When a substitutional Be impurity at the Sb site in BiSbTe3 (No. 10) (chemically ordered alloy, growth conditions giving the lowest formation energy, Δμ(Be) = -0.92 eV, Δμ(Sb) = -0.33 eV with respect to elemental Be and Sb) is calculated with r²SCAN+rVV10 with HSE06 band edges (remark: an unsure finite-size correction; not checked against measurements), the formation energy in the +1 charge state with the Fermi level at the valence band maximum is 1.47 eV, the formation energy in the -1 charge state with the Fermi level at the valence band maximum is 1.03 eV and the formation energy with the Fermi level at midgap is 0.73 eV.
When a Pt interstitial in ordered Ga0.5Al0.5Sb (No. 115) (ordered alloy, under the most favorable growth conditions for the defect, Δμ_Pt = -1.91 eV relative to the elemental phase) is calculated with r²SCAN+rVV10 with HSE06 band edges (remark: a lower state may be missing; the defect may not keep this charge in a larger cell; not checked against measurements), the formation energy in the +3 charge state with the Fermi level at the valence band maximum is 3.53 eV and the formation energy in the +2 charge state with the Fermi level at the valence band maximum is 3.13 eV.
When a Cr interstitial in ordered Ga0.25Al0.75P (No. 215) (ordered alloy, under the most favorable growth conditions for the defect, Δμ_Cr = -0.19 eV relative to the elemental phase) is calculated with r²SCAN with HSE06 band edges (remark: a lower state may be missing; not checked against measurements), the formation energy in the +2 charge state with the Fermi level at the valence band maximum is 0.29 eV, the formation energy in the +1 charge state with the Fermi level at the valence band maximum is 0.52 eV, the formation energy in the 0 charge state with the Fermi level at the valence band maximum is 2.76 eV and the formation energy with the Fermi level at midgap is 1.67 eV.
When a substitutional N impurity at the Se site in ordered GeSe0.75S0.25 (No. 2) (chemically ordered alloy, 2i position with 3 germanium neighbours averaging 2.56 Å away, growth most favourable to incorporation there, nitrogen and selenium chemical potentials of -1.03 and -0.48 eV with respect to their elemental values) is calculated with r²SCAN+rVV10 with HSE06 band edges (remark: not checked against measurements), the formation energy in the 0 charge state with the Fermi level at the valence band maximum is 2.44 eV, the formation energy in the -1 charge state with the Fermi level at the valence band maximum is 2.60 eV and the formation energy with the Fermi level at midgap is 1.87 eV.
We ran r²SCAN+rVV10 with HSE06 band edges + a hydrogenic model with r²SCAN's band mass on an Ag interstitial in rhombohedral Bi2Te3 (optimal growth conditions for doping, Ag at 0 eV on a chemical-potential scale where the pure element is 0) (remark: a lower state may be missing; not checked against measurements) and found that its formation energy in the 0 charge state with the Fermi level at the valence band maximum is 0.73 eV.
We ran r²SCAN with HSE06 band edges on a Fe interstitial in ceria (CeO2) (optimal growth conditions for doping, Fe at 0 eV on a chemical-potential scale where the pure element is 0) (remark: a lower state may be missing; an unsure finite-size correction; not checked against measurements) and found that its formation energy in the +6 charge state with the Fermi level at the valence band maximum is -6.18 eV and its formation energy in the +5 charge state with the Fermi level at the valence band maximum is -5.90 eV.
When a substitutional Ca impurity at the In site in ordered In0.25Al0.75P (No. 215) (chemically ordered alloy, growth conditions giving the lowest formation energy, Δμ(Ca) = -2.4 eV, Δμ(In) = -0.52 eV with respect to elemental Ca and In) is calculated with r²SCAN with HSE06 band edges (remark: the defect may not keep this charge in a larger cell; not checked against measurements), the formation energy in the +2 charge state with the Fermi level at the valence band maximum is 3.20 eV and the formation energy in the +1 charge state with the Fermi level at the valence band maximum is 3.11 eV.
We ran HSE06 hybrid DFT on Sr on Ga's site in zinc-blende GaP (F-43m) (with the pure elements as reservoirs) (remark: not converged with the cell's size; not checked against measurements) and found that its formation energy in the +1 charge state with the Fermi level at the valence band maximum is 1.82 eV.
We ran r²SCAN with HSE06 band edges on a Co interstitial in MgAl2O4 spinel (No. 227) (optimal growth conditions for doping, Co at 0 eV on a chemical-potential scale where the pure element is 0) (remark: a lower state may be missing; not checked against measurements) and found that its formation energy in the +2 charge state with the Fermi level at the valence band maximum is -2.48 eV, its formation energy in the +1 charge state with the Fermi level at the valence band maximum is 1.33 eV, its formation energy in the 0 charge state with the Fermi level at the valence band maximum is 7.38 eV, its formation energy in the -1 charge state with the Fermi level at the valence band maximum is 13.98 eV and its formation energy with the Fermi level at midgap is 4.71 eV.
We ran r²SCAN with HSE06 band edges on a substitutional Ru impurity at the Ba site in rhombohedral BaTiO3 (No. 160) (optimal growth conditions for doping, Ru at 0 eV and Ba at -5.1 eV on a chemical-potential scale where the pure elements are 0) (remark: not converged with the cell's size; not checked against measurements) and found that its formation energy in the -1 charge state with the Fermi level at the valence band maximum is 6.14 eV.
We ran r²SCAN with HSE06 band edges on a Co interstitial in Al7BN8 (No. 8) (ordered alloy, under the most favorable growth conditions for the defect, Δμ_Co = 0 eV relative to the elemental phase) (remark: a lower state may be missing; not checked against measurements) and found that its formation energy in the +2 charge state with the Fermi level at the valence band maximum is -0.31 eV, its formation energy in the +1 charge state with the Fermi level at the valence band maximum is 0.34 eV, its formation energy in the 0 charge state with the Fermi level at the valence band maximum is 2.94 eV, its formation energy in the -1 charge state with the Fermi level at the valence band maximum is 7.13 eV and its formation energy with the Fermi level at midgap is 2.89 eV.
When a Si interstitial in stibnite (Sb2S3) (optimal growth conditions for doping, Si at -1.19 eV on a chemical-potential scale where the pure element is 0) is calculated with r²SCAN+rVV10 with HSE06 band edges (remark: a lower state may be missing; not checked against measurements), the formation energy in the +4 charge state with the Fermi level at the valence band maximum is -2.52 eV, the formation energy in the +3 charge state with the Fermi level at the valence band maximum is -1.50 eV, the formation energy in the +2 charge state with the Fermi level at the valence band maximum is -0.86 eV, the formation energy in the 0 charge state with the Fermi level at the valence band maximum is 2.12 eV and the formation energy with the Fermi level at midgap is 0.96 eV.
We ran HSE06 hybrid DFT on C on Se's site in MgZn3Se4 (P-43m) (an ordered alloy, with the pure elements as reservoirs) (remark: not checked against measurements) and found that its formation energy in the -2 charge state with the Fermi level at the valence band maximum is 9.10 eV.
When a Pd interstitial in tausonite (SrTiO3) (optimal growth conditions for doping, Pd at 0 eV on a chemical-potential scale where the pure element is 0) is calculated with r²SCAN with HSE06 band edges + a polaron self-interaction correction (remark: a lower state may be missing; not checked against measurements), the formation energy in the +1 charge state with the Fermi level at the valence band maximum is 2.12 eV.
When a substitutional Sb impurity at the As site in ordered Ga0.875Al0.125As (No. 216) (ordered alloy, 16e site, 4 Ga neighbours at a mean 2.46 Å, most favourable growth conditions, Δμ_Sb = 0 eV and Δμ_As = -0.43 eV relative to the elements) is calculated with r²SCAN with HSE06 band edges (remark: not checked against measurements), the formation energy in the 0 charge state with the Fermi level at the valence band maximum is 0.24 eV and the formation energy with the Fermi level at midgap is 0.24 eV.
We ran r²SCAN+rVV10 with HSE06 band edges on a substitutional Na impurity at the Cd site in cubic CdTe (optimal growth conditions for doping, Na at -1.68 eV and Cd at -0.97 eV on a chemical-potential scale where the pure elements are 0) (remark: not checked against measurements) and found that its formation energy in the 0 charge state with the Fermi level at the valence band maximum is 1.26 eV, its formation energy in the -1 charge state with the Fermi level at the valence band maximum is 1.43 eV and its formation energy with the Fermi level at midgap is 0.64 eV.
When a substitutional W impurity at the Zr site in ordered Hf0.5Zr0.5O2 (No. 65) (optimal growth conditions for doping, W at 0 eV and Zr at -4.94 eV on a chemical-potential scale where the pure elements are 0) is calculated with r²SCAN with HSE06 band edges (remark: the host itself is unstable; the chemical potentials are unsure; the defect may not keep this charge in a larger cell; not checked against measurements), the formation energy in the -4 charge state with the Fermi level at the valence band maximum is 21.00 eV.